transition-state theory on rev-vdW-DF2//r2SCAN+rVV10 run on clean, unfunctionalized surface of amorphous HfO2, reaction [C6H6N]* + Ru(tmm)(CO)3 → [C6H6N]Ru(tmm)(CO)2* + CO (Ru(tmm)(CO)3 = tricarbonyl(trimethylenemethane)ruthenium) at a full inhibitor layer of aniline (bound by aniline → C6H6N* + H*; 1.7 per nm²), 1.19 nm² cell, gas at 10 Pa (remark: not checked against measurements; an unconfirmed saddle; one patch of a glass that a learned potential made; with estimated vibrations) finished: log10[k(250 °C)/s⁻¹] for the adsorbed precursor state reacting = -8.7
transition-state theory on optB88-vdW//r2SCAN+rVV10 run on clean Ru(0001) surface, reaction Rh(acac)3 → Rh(acac)2* + acac* (Rh(acac)3 = tris(acetylacetonato)rhodium), 1.57 nm² cell, gas at 10 Pa (remark: r2SCAN+rVV10 missed its lab check on sticking probabilities; crowded by its periodic images; from a constrained structure, not a true saddle; the adsorbed molecule has a nearly broken bond; with estimated vibrations) finished: log10[k(250 °C)/s⁻¹] for the adsorbed precursor state reacting = 4.7